| Formula | Space group | Case | Functional | Lowest ω_opt(Γ) (< 0 if imaginary) [cm^-1] |
|---|---|---|---|---|
| InGa3N4 | Amm2, No. 38 | - | DFT-PBE | 102.1 |
| spinel ZnCr2S4 | Fd-3m | -1% uniaxial strain along [001] | DFT-PBE | 122.2 |
| Pt3In | Pm-3m, No. 221 | with the lattice vectors of Ag3In | MACE-MPA-0 (machine-learned potential) | 46.09 |
| Ta4GeC3 | P-43m, No. 215 | uniaxially strained by +1% along [001] | PET-OMAD-S (machine-learned potential) | -80.04 |
| alpha-GaN | - | - | DFT-PBE | 137.5 |
| ScInN2 | P-6m2, No. 187 | uniaxially strained by +2.4% along [0001] | DFT-PBEsol | -51.10 |
| Li2BaGa2 | I4/mmm | - | DFT-PBE | 79.11 |
| Fe3Si | Fm-3m, No. 225 | - | DFT-PBE | 254.1 |
| CsCl-type RuSi | Pm-3m | -2% biaxial strain in the (001) plane | PET-OMat-S (machine-learned potential) | 253.4 |
| Al2PAs | R3m | - | SevenNet-0 (machine-learned potential) | 68.69 |
| CaF2-type CoSi2 | - | uniaxially strained by +1% along [111] | SevenNet-0 (machine-learned potential) | 215.0 |
| Al2AsSb | R3m | +0.75% biaxial strain in the (0001) plane | DFT (LDA) | 56.91 |
| GeSi5 | I-4m2, No. 119 | - | GFN1-xTB (tight binding) | 95.87 |
| SnPbGe2 | Pmm2, No. 25 | under biaxial strain of -0.8% in the (100) plane | PET-OMAD-S (machine-learned potential) | 33.08 |
| Ge2SSe | - | 2D sheet | PET-OMat-S (machine-learned potential) | -117.6 |
| romarchite (SnO) | - | under biaxial strain of +1% in the (001) plane | PBE+D3(BJ) | 107.7 |
| hcp Re | - | under biaxial strain of +1% in the (11-20) plane | PET-OMat-S (machine-learned potential) | 95.69 |
| AlYO3 | P3m1, No. 156 | - | DFT-PBEsol | 140.0 |
| ScGa3N4 | Pm-3m, No. 221 | under biaxial strain of +1% in the (110) plane | DFT-PBEsol | 102.5 |
| Ge3Si | P3m1, No. 156 | +4.5% shear, axes [0001] and [11-20] | DFT-PBEsol | 57.39 |
| wurtzite InSb | P63mc | +3% biaxial strain in the (11-20) plane, other dimensions held | PET-OMat-S (machine-learned potential) | 33.42 |
| Bi3AlN4 | P-43m, No. 215 | - | PET-MAD-S 1.6 (machine-learned potential) | -169.6 |
| Pt6SnSi2 | P-62m, No. 189 | - | PET-OMAD-S (machine-learned potential) | -90.63 |
| CdTl2SnSb4 | Cm, No. 8 | - | PET-OMAD-S (machine-learned potential) | 25.49 |